First-principles data

r²SCAN predicts that Ga$_2$InN$_3$ (Cmc2$_1$) (600 K) has a κ$_L$ ∥ a (within one 100 nm grain) of 11 W/mK, a single-grain lattice thermal conductivity κ$_l$ (b axis, 100 nm grain) of 12 W/mK and a lattice thermal conductivity κ$_L$ of an individual 100 nm crystallite along the c axis of 15 W/mK.

r²SCAN gives Ca3Ta2O8 (I41/a) (at 600 K) a percentage ratio of third-order to harmonic forces under classical thermal sampling of 21, a % of heat-carrying phonon scattering from 4ph processes of 12 and a percentage of lattice thermal conductivity from wave-like tunnelling of 60.

r²SCAN+rVV10 predicts that RbKCa2Sb2 (P4mm) has a mean vibrational wavenumber of the Rb sublattice of 61 1/cm, a mean vibrational wavenumber of the K sublattice of 77 1/cm, a mean vibrational wavenumber of the Ca sublattice of 170 1/cm and a mean vibrational wavenumber of the Sb sublattice of 88 1/cm.

r²SCAN predicts that Zr3ZnN (Cmcm) has an ω$_p$ (E ∥ a) of 4.7 eV, a ħω_p,b of 1.8 eV and a ħω_p,c of 2.6 eV.